DFT results

[HSE06 hybrid DFT] FeCo₄Ge (space group C2/m, #12), (110) surface, 12.6 Å thick film (remark: doubtful): work function φ = 4.16 eV
[HSE06 hybrid DFT] Ba2SrGa (space group P4/mmm), (110) surface, 8.7 Å film: work function φ = 2.65 eV
[DFT (PBEsol)] Hf₄InC₂Sb (space group P6̄m2, #187), (112̄0) surface, 8.3 Å thick film: work function φ = 3.73 eV
[HSE06 hybrid DFT] PtBi2Se (space group R-3m), (11-20) surface, 5.9 Å film: work function φ = 4.50 eV
[vdW-DF2] YPd₂Sb (space group P6₃/mmc, #194), (101̄0) surface, 11.7 Å thick film: work function φ = 4.04 eV
[DFT-LDA] ZrCuSn (space group Pnma, #62), (010) surface, 8.6 Å thick film: work function φ = 4.18 eV
[mBEEF] MgRhZn, (001)-oriented slab, ca. 14 Å thick, in the ordered crystal's own setting, outermost Mg sites occupied by In (remark: doubtful): work function φ = 4.26 eV
[r2SCAN meta-GGA] MgLa₂Al (space group Fm3̄m, #225), (110) surface, 5.4 Å thick film: work function φ = 2.93 eV
[r2SCAN meta-GGA] Sc₃RhPd₂Ga₃ (space group P6̄2m, #189), (101̄0) surface, 19.0 Å thick film: work function φ = 3.88 eV
[N12] HfZr₂Ti₂N₅ (space group I4mm, #107), (110) surface, 4.4 Å thick film: work function φ = 2.16 eV
[DFT-LDA] WZnAl₂ (space group I4̄m2, #119), (100) surface, 7.4 Å thick film: work function φ = 4.53 eV
[DFT (PBEsol)] TaNb₂Co₉ (space group R3̄m, #166), (0001) surface, 6.2 Å thick film: work function φ = 4.87 eV